Computed values

compound	symmetry	method	remark	result
Ta3W	Immm	r2SCAN	metallic, and in good metals electrons carry most of the heat	κ_el at 300 K from the Wiedemann–Franz relation 61 W m⁻¹ K⁻¹; bulk-to-shear modulus ratio 2.84; speed of longitudinal sound waves 4.39 km/s; v_t 2.15 km/s; Debye velocity 2.41 km/s; θ_Debye 277 K; minimum phonon thermal conductivity 0.72 W m⁻¹ K⁻¹
PbNiAtO6	P312	HSE06	-	calculated VBM–CBM gap 0.12 eV
NaFe2(HPO4)(PO4)	P-1	r²SCAN+U	-	electron density-of-states effective mass 0.75 m₀; conduction band effective density of states N_c at 300 K 1.6e+19 cm⁻³; spacing of the two lowest conduction bands in the spin channel of the CBM 0.21 eV; separation between the spin-up and spin-down conduction band minima 0.13 eV; hole density-of-states effective mass 22 m₀; effective density of states in the valence band at 300 K 2.5e+21 cm⁻³
Ba2Cu3O4F2	#139	r²SCAN+U	-	total magnetic moment per atom 0.09 Bohr magnetons per atom
HfPd2Zn	P4/mmm	r2SCAN	-	CIE 1976 lightness 73; CIELAB a* -2; b* 6; C*_ab 6
Y3Cu4Zn2	C2/m	r2SCAN	-	real permittivity ε′ at 633 nm -14; Im(ε) at 633 nm 8.3
La3NiN	#62	r2SCAN	-	CIE 1976 lightness 74; CIELAB a* 2; b* 4; C*_ab 4
Tl2VF5	#15	r²SCAN+U shifted to the HSE06 gap	-	refractive index in the long-wavelength limit 1.77; high-frequency dielectric constant 3.13; refractive index at a wavelength of 589 nm 1.80; zero-frequency electronic birefringence Δn(0) 0.053; Δn at 589 nm 0.058; Abbe no. 36
Pd14AuTe	#38	r2SCAN	-	DOS at E_F 1.17 per eV per atom
CaB9N	#166	r2SCAN	-	per-atom electron population of the occupied B(2p) states 2.2; DOS-weighted average of E − E_VBM over occupied B 2p states -4.74 eV; per-atom electron population of the occupied N(2p) states 4.2; DOS-weighted average of E − E_VBM over occupied N 2p states -5.13 eV
Sr2YPtO6	#225	r2SCAN	-	Fermi-level DOS projected onto Sr 4d orbitals (per eV per Sr atom) 0.070; Fermi-level DOS projected onto Y 4d orbitals (per eV per Y atom) 0.023; Fermi-level DOS projected onto Pt 5d orbitals (per eV per Pt atom) 1.46; Fermi-level DOS projected onto O 2p orbitals (per eV per O atom) 0.35
BaPtZn	#194	r2SCAN	-	calculated VBM–CBM gap 0.00 eV